1. ordered In2Te0.5Se2.5 [Imma, orthorhombic]: r²SCAN+rVV10 theoretical band gap 0.0 eV
2. GaAl6Sb7 [R3, rhombohedral]: HSE06 with spin-orbit coupling theoretical band gap 1.5 eV